Computed values

ωB97M-V//r2SCAN+rVV10 predicts that the reaction Ru(acac)2(CO)2 → Ru(acac)2(CO)* + CO (Ru(acac)2(CO)2 = bis(acetylacetonato)dicarbonylruthenium) at a full inhibitor layer of acetic acid (bound by AcOH + OH* → C2H3O2* + H2O; 0.7 per nm²) on methylated a-SiO2 representing SiOCH, with surface densities of 2.8 nm⁻² for Si-CH3 and 1.4 nm⁻² for OH (A = 1.45 nm² per cell) (remark: not checked against measurements; one patch of a glass that a learned potential made; the slab may have a lower form) has an ETS relative to the separated reactants of 0.70 eV, a transition-state energy difference between the inhibited and uninhibited surfaces (inhibited − uninhibited, each at its best site) of 0.43 eV, a reaction energy before product desorption, relative to the separated reactants of 0.28 eV and a ΔEr for non-interacting reactants going to non-interacting products of 0.61 eV.
transition-state theory on optB88-vdW//r2SCAN+rVV10 predicts that the reaction TiBr4 → TiBr3* + Br* at a full inhibitor layer of aniline (bound by aniline → C6H6N* + ½ H2; 5.4 per nm²) on bare Cu(111) (1.48 nm² cell, gas at 10 Pa) (remark: not checked against measurements; a surface atom is drawn up, over an unknown barrier; from a constrained structure, not a true saddle; the inhibitors move aside, over an unknown barrier; the top may be a constrained point on the way into the layer; the top of the way in, as none of the reaction's own was located; with estimated vibrations) has an Arrhenius activation energy of the reaction from the adsorbed state at 400 °C of 3.06 eV, a lg(k/s⁻¹) for the reaction starting from the adsorbed state, 400 °C of -9.9 and a log10 of the forward rate per site in s⁻¹ at 400 °C, ignoring the reverse reaction of -19.6.
r2SCAN+rVV10 predicts that a full inhibitor layer of 3-hexyne (bound by hexyne + H* → C6H11*) on TiN(111), with a full layer of O in the places of the next N, and H on one O in three (1.62 nm² cell, 3.1 molecules per nm²) has a work function Φ of 3.50 eV.
transition-state theory on r2SCAN+rVV10 gives H2O adsorbed on a full inhibitor layer of 2,2,6,6-tetramethyl-3,5-heptanedione (enol) (bound by Hthd + OH* → C11H19O2* + H2O; 1.7 per nm²) on amorphous HfO2 surface with an OH density of 6.7 nm⁻² (surface cell area 1.19 nm², p = 10 Pa) (remark: this method missed its lab check on layers' densities and losses; one patch of a glass that a learned potential made) a log10(θ) at adsorption-desorption equilibrium for the intact molecule, 250 °C, reactions ignored of -2.0.
rev-vdW-DF2//r2SCAN+rVV10 predicts that the reaction MoCl5 → MoCl4* + Cl* at a full inhibitor layer of octylphosphonic acid (bound by OctPO3H2 → PC8H18O3* + ½ H2; 5.4 per nm²) on bare W(110) (1.48 nm² cell) (remark: not checked against measurements; an inhibitor lifts off the surface, over an unknown barrier; from a constrained structure, not a true saddle; includes a rearrangement of the surface; the inhibitors move aside, over an unknown barrier; the top may be a constrained point on the way into the layer) has an ETS relative to the separated reactants of 0.54 eV and a transition-state energy difference between the inhibited and uninhibited surfaces (inhibited − uninhibited, each at its best site) of 6.68 eV.
r2SCAN+rVV10 predicts that the reaction Ru(EtCp)2 → C14H17Ru* + H* (by C-H scission; Ru(EtCp)2 = bis(ethylcyclopentadienyl)ruthenium) at a full inhibitor layer of aniline (bound by aniline → C6H6N* + ½ H2; 3.3 per nm²), less one molecule per cell, on bare Ru(10-10) surface (A = 0.92 nm² per cell) (remark: not checked against measurements; r2SCAN+rVV10's magnetism here may be an artefact) has an ETS relative to the separated reactants of -0.95 eV, a transition-state energy difference between the inhibited and uninhibited surfaces (inhibited − uninhibited, each at its best site) of 2.55 eV and a reaction energy before product desorption, relative to the separated reactants of -1.54 eV.
r2SCAN+rVV10 predicts that H2 adsorbed on amorphous MoO3 with 4.1 OH per nm² (a model of molybdenum's native oxide), carrying the product of Ru(dmbd)(CO)3 → Ru(dmbd)(CO)2* + CO (A = 1.46 nm² per cell) (remark: one patch of a glass that a learned potential made; the precursor's own reaction is doubtful) has a closest approach of the molecule's H to any surface Ru atom of 1.79 Å, a maximum H-H bond elongation in the molecule upon adsorption of 13 % and a net Bader charge of the adsorbed molecule of 0.08 e.